Calculated properties

formula  space group  system  theory  remark  defect formation energy [eV]
Cu₂AgSbS₄  I4̄2m, no. 121  neutral Cu self-interstitial, supercell size: 32 atoms, reference: pure elements  SG4  doubtful: it includes the strain energy of another functional's geometry  0.62
Zr2AuZn  P4/mmm  neutral Zn vacancy, 32-atom cell, from the pure elements  HSE06  doubtful: it includes the strain energy of another functional's geometry  2.10
FePt4PdP  P4/mmm  neutral O interstitial, 28-atom cell, from the pure elements  GAM  not the ground state; doubtful: it includes the strain energy of another functional's geometry  2.89
Sc2CoGa  Fm-3m  neutral Sc-on-Ga antisite, 32-atom cell, from the pure elements  r2SCAN+rVV10  not the ground state  3.07
SrBaSi  Pnma, no. 62  neutral Sr vacancy, supercell size: 24 atoms, reference: pure elements  PET-OMat-S (machine-learned potential)  -  1.83
La₄GeAsS₂  P2/m, no. 10  neutral S vacancy (site 2 of 2), supercell size: 32 atoms, reference: pure elements  MACE-MPA-0 (machine-learned potential)  -  4.54
Ga₅InP₃As₃  Pmm2, no. 25  neutral P on the Ga site (next to 3 As and 1 P), supercell size: 24 atoms, reference: pure elements  PBEsol  doubtful  2.32
Ga₆Ti₅Hf  Immm, no. 71  neutral Hf on the Ga site (next to 4 Ga, 2 Hf and 6 Ti), supercell size: 36 atoms, reference: pure elements  HSE06  doubtful: it includes the strain energy of another functional's geometry  2.12
RuCaO₄  I4₁, no. 80  neutral O vacancy, supercell size: 24 atoms, reference: pure elements  r2SCAN  -  2.45
LaOs2B2  Fddd  neutral La-on-Os antisite, 30-atom cell, from the pure elements  r2SCAN+SOC  doubtful: it includes the strain energy of another functional's geometry  2.02
SnCoFe₂N  P4/mmm, no. 123  neutral N on the Sn site, supercell size: 30 atoms, reference: pure elements  SOGGA11  doubtful: it includes the strain energy of another functional's geometry  2.52
Pt₂RuTa  P4/mmm, no. 123  neutral O at an interstitial site, supercell size: 32 atoms, reference: pure elements  OFR2  doubtful: it includes the strain energy of another functional's geometry  0.44
Pd3AgZn  C2/m  neutral Ag vacancy, 30-atom cell, from the pure elements  SevenNet-l3i5 (machine-learned potential)  -  1.38
TaLuO₄  P2₁/c, no. 14  neutral Ta self-interstitial, supercell size: 48 atoms, reference: pure elements  r2SCAN+rVV10  -  5.24
Co₂TiSe₃  P2₁/m, no. 11  neutral Se vacancy (next to 2 Co and 2 Ti), supercell size: 24 atoms, reference: pure elements  rVV10  -  3.19
Bi₂MnSr  C2, no. 5  neutral Mn vacancy (site 1 of 2), supercell size: 32 atoms, reference: pure elements  MACE-MPA-0 (machine-learned potential)  -  -0.77